Calculated properties

Formula & Space group & Case & Functional & Remark & Defect formation energy [eV] \\
\hline
orthorhombic magnesium silicon nitride & - & neutral N vacancy (V_N) (site 1 of 2), 32-atom simulation cell, with respect to the elemental phases & r2SCAN & doubtful: it includes the strain energy of another functional's geometry & 5.8 \\
ZnLaSbO & No. 129 & neutral Zn vacancy (V_Zn), 32-atom simulation cell, with respect to the elemental phases & r2SCAN & doubtful & 0.5 \\
Al6As5Sb & P3m1 & neutral As interstitial, 36-atom cell, from the pure elements & revPBE+D3(BJ) & doubtful: it includes the strain energy of another functional's geometry & 2.4 \\
MoNb₂N₃ & No. 187 & neutral N vacancy (V_N) (next to 3 Mo and 3 Nb), 24-atom simulation cell, with respect to the elemental phases & PBEsol & - & 2.7 \\
Ni₄Fe & No. 87 & neutral antisite Fe on the Ni sublattice (Fe_Ni), supercell of 30 atoms, under iron-rich conditions & SevenNet-0 (machine-learned potential) & - & -0.1 \\
thallium indium disulfide-II & - & neutral In vacancy (V_In), 28-atom simulation cell, with respect to the elemental phases & SevenNet-0 (machine-learned potential) & - & 3.1 \\
HfGeSi₄N₈ & No. 82 & neutral native Ge interstitial (Geᵢ), 28-atom simulation cell, with respect to the elemental phases & PBEsol & - & 4.9 \\
PtPBr & No. 156 & neutral antisite Br on the Pt sublattice (Br_Pt), 27-atom simulation cell, with respect to the elemental phases & r2SCAN+D3(BJ) & - & 1.3 \\
Ga₂InAlS₆ & No. 146 & neutral S vacancy (V_S) (site 2 of 2), 30-atom simulation cell, with respect to the elemental phases & PBEsol+D3(BJ) & doubtful: it includes the strain energy of another functional's geometry & 2.9 \\
half-Heusler NiScSb & - & neutral native Sc interstitial (Scᵢ), 24-atom simulation cell, with respect to the elemental phases & PBEsol & doubtful & 2.4 \\
Al₂GaInSb₄ & No. 121 & neutral antisite In on the Al sublattice (In_Al), 32-atom simulation cell, with respect to the elemental phases & SCAN & doubtful: it includes the strain energy of another functional's geometry & 0.1 \\
β1-trinickel silicide & - & neutral H interstitial defect (Hᵢ), supercell of 32 atoms, under silicon-rich conditions & SevenNet-0 (machine-learned potential) & - & 0.2 \\
tantalum(IV) sulfide & - & neutral S vacancy (V_S) in a sheet, supercell of 36 atoms, under sulfur-rich conditions & PET-OMat-S (machine-learned potential) & - & 2.4 \\
Sb2SSeI2 & Pmn21 & neutral I vacancy (site 1 of 2), 24-atom cell, from the pure elements & PBE+D3 & doubtful: it includes the strain energy of another functional's geometry & 2.0 \\
Li4Cl3Br & C2/m & neutral Br interstitial, under +3% of biaxial strain in the (001) plane ({311} on the underlying cubic axes), 32-atom cell, from the pure elements & PBEsol & - & 2.3 \\
CuInSn2O6 & R3 & neutral Cu vacancy, 40-atom cell, from the pure elements & MACE-MPA-0 (machine-learned potential) & - & -0.4 \\